{"formula": "CoNi2B (110)", "sg": "Cmcm", "case": "thickness t = 12.9 Å", "xc": "PBEsol", "density of states within about 0.2 eV of the Fermi level [states/eV per atom]": 1.065, "spin polarisation near the Fermi level [%]": -53.68, "largest spin moment on one atom [μB]": 1.593}
{"formula": "NbGe", "case": "(001) film, about 10 Å thick, with Ti for the outermost Nb", "xc": "HSE12s", "density of states within about 0.2 eV of the Fermi level [states/eV per atom]": 0.419}
{"formula": "TaSn3S2Se6", "sg": "P2/m", "case": "two-dimensional structure, 1-layer", "xc": "r2SCAN+D3(BJ)", "density of states within about 0.2 eV of the Fermi level [states/eV per atom]": 0.142}
{"formula": "TaNbAgS4", "sg": "P3m1", "xc": "r2SCAN+D3(BJ)-ATM", "density of states within about 0.2 eV of the Fermi level [states/eV per atom]": 0.386}